First-principles data

Formula & Space group & System & Method & Remark & Result \\
\hline
CoCp2 adsorbed on 4H-SiC(0001), with one OH on each top Si atom & - & not dissociated, surface concentration 1.02E14 cm-2 & rev-vdW-DF2//r2SCAN+rVV10 & not checked against measurements; the gap nearly closes, so it's sensitive to the cell and method; an idealized termination & adsorption energy (negative if bound) -0.47 eV \\
aqueous complexation reaction [Ru(H$_2$O)$_6$]³⁺ + H$_2$NSO$_3$⁻ = [Ru(H$_2$NSO$_3$)(H$_2$O)$_5$]²⁺ + H$_2$O & - & ligand, in any protonation state: sulfamate & PBE0-D3(BJ)/SMD//B3LYP-D4 with no outer waters & the same calculation in ωB97M-V/SMD missed its lab check; the method's mean absolute error on like measurements is 8.8 log units & log10 of the binding constant at 25 °C 11.8 \\
sixth transition state in the aqueous cleavage of the Si-N bond of SiF3-N(SiH3)2 (a cluster model of silicon nitride) by NH2O⁻ & - & 3 further explicit waters, etchant at 1 mol/L, associative path; at this point: Si-N breaks & B3LYP-D4/C-PCM & - & Si-N distance (bond to the leaving group) 2.439 Å; magnitude of the imaginary frequency 99 cm-1 \\
process ReO$_2$F(g) + e⁻ → ReO$_2$(g) + F⁺(g) + 2e⁻ & - & - & ωB97M-V//ωB97X-D3(BJ) & not checked against measurements & thermochemical threshold energy at 0 K 23.49 eV \\
dipolar dissociation (DD) channel e⁻ + SiFCl$_2$I → F⁻ + [SiCl$_2$I]⁺ + e⁻ (gas phase) & - & - & CCSD(T)//ωB97X-D3(BJ) & not checked against measurements & thermochemical threshold energy at 0 K 10.73 eV \\
isolated neutral As–Ru diatomic system & - & lowest-lying state found, measured from the free-atom dissociation limit & scalar-relativistic ωB97M-V & not checked against measurements & interaction energy (0.3 Å apart) 9078.4 eV; interaction energy (0.35 Å apart) 6057.9 eV; interaction energy (0.4 Å apart) 4219.7 eV; interaction energy (0.45 Å apart) 3058.6 eV; interaction energy (0.5 Å apart) 2195.6 eV; interaction energy (0.6 Å apart) 1160.9 eV \\
an isolated pair of neutral Li and Au atoms & - & lowest electronic state found, head-on collision, by centre-of-mass energy & scalar-relativistic PBE0 & not checked against measurements & distance of closest approach (at 1000 eV) 0.3583 Å; distance of closest approach (at 3000 eV) 0.2239 Å \\
dissociation of SiI$_3$OC(CH$_3$)(CHC(CH$_3$)(O))* into SiI$_2$OC(CH$_3$)(CHC(CH$_3$)(O))* and I* on Si-terminated RhSi(011) (MnP structure, b < a < c setting) & - & - & harmonic transition-state theory on RPBE//rev-vdW-DF2 & a lower, chelated state may have been missed & log10 of the forward rate constant in s⁻¹ (200 °C) 9.9; log10 of the forward rate constant in s⁻¹ (300 °C) 10.5; log10 of the forward rate constant in s⁻¹ (400 °C) 10.9 \\
gaseous ZrCl2(NEt2) & - & name: dichloro(diethylamido)zirconium & ωB97M-V//ωB97X-D3(BJ) & - & change in the cation's energy on relaxing from the neutral's geometry (the cation is rearranged) -0.36 eV; change in the anion's energy on relaxing from the neutral's geometry -0.09 eV \\
gas-phase reaction SiF2(CH3)2 → SiF(CH2)(CH3) + HF & - & - & CCSD(T)//PBE0-D3(BJ) & the same calculation in ωB97M-V missed its lab check on main-group barriers; the saddle lies below the separated products & activation enthalpy at 298 K (one step) 374.1 kJ/mol \\
the reaction Pt(CH3)2(cod)* → Pt(CH2)(CH3)(cod)* + H* on Si-terminated PtSi(011) (axes b < a < c) & - & cod: 1,5-cyclooctadiene & harmonic transition-state theory on RPBE//rev-vdW-DF2 & it probably has a faster way to split & log10 of the forward rate constant in s⁻¹ (200 °C) 1.0; log10 of the forward rate constant in s⁻¹ (300 °C) 3.1; log10 of the forward rate constant in s⁻¹ (400 °C) 4.5; log10 of the backward rate constant in s⁻¹ (300 °C, per site at unit coverages) -2.5; log10 of the reaction probability per collision from the gas (300 °C) -14.0 \\
InGaZnO$_4$ (amorphous, low density, 5.24 g/cm³) & - & Ga atom (bonded to 4 O; 3.81 Å from the defect) at an O vacancy holding one H (charge +1; as H on metal; the missing O was bonded to 2 Ga and 1 Zn; nearest metals Ga at 1.7 Å, Ga at 1.8 Å, Zn at 3.4 Å, Ga at 3.9 Å and In at 3.9 Å) & HSE06 on r2SCAN geometries & such values missed their lab check; a learned potential made the glass & quadrupole coupling C_Q of ⁷¹Ga -7.8 MHz \\
monoclinic ScAl$_7$N$_8$ & #8 & boron substitutional on nitrogen, ordered alloy, Wyckoff position 2a, neighbors: 4 Al, mean distance 1.94 Å, optimal growth conditions for incorporation on this site, element-referenced chemical potentials B: -0.7 eV, N: -3.05 eV & r2SCAN with HSE06 band edges & the host itself is unstable; the chemical potentials are unsure; an unsure finite-size correction; not checked against measurements & formation energy with Fermi level at valence band top (charge +4) -2.51 eV; formation energy with Fermi level at valence band top (charge +3) -1.12 eV \\
otherwise clean Si(001)-2x1 strained in plane by +1.5% & - & reaction SiH2* → SiH* + H* (decomposition of an adsorbed fragment; the group's H moves to a surface Si atom that is bonded to its site) bridging neighbouring atoms of two dimers in one row (Si and Si), A = 2.44 nm² per surface cell & transition-state theory on r2SCAN+rVV10 & this method missed its lab check on barriers; a bare dimer is flat rather than buckled in some state; a state with two lone dangling bonds may have a lower, spin-polarized form; on this stretched face a flat dimer may be lower & log10 of the rate constant of crossing the barrier in s⁻¹ (400 °C) 6.5; log10 of the rate constant of crossing the barrier in s⁻¹ (600 °C) 8.1; log10 of the rate constant of crossing the barrier in s⁻¹ (800 °C) 9.1; log10 of the rate constant of crossing the barrier in s⁻¹ (1000 °C) 9.7 \\
non-crystalline SiO$_2$ layer over a non-crystalline InGaZnO$_4$ underlayer & - & O atom (bonded to 1 Si at 1.64 Å and 2 In at 2.15 to 2.23 Å; 3.2 Å from the defect's centre; 0.1 Å into the amorphous InGaZnO4 from the interface) at an O vacancy with added N (charge +3; spin moment 2 μB; 0.2 Å into the amorphous InGaZnO4 from the interface) in a stack & r2SCAN ΔSCF on HSE06 geometries & atoms' shifts narrowly missed their lab check; one small model of the interface; the mean of any spin-split line; includes a wider rearrangement of the stack; atoms move off their sites & core-level O 1s binding-energy shift (relative to the same atom without the defect) 1.49 eV \\
isolated GaN(11$\bar{2}$0) slab of 10 cation planes built from the P6_3mc wurtzite phase & - & 1 H$_2$O(ads) per side per cell, cell area 29 Å² & LDA on r2SCAN+rVV10 geometries & not checked against measurements; sensitive to the arrangement of H & magnitude of the difference between its faces' vacuum levels 0.00 eV \\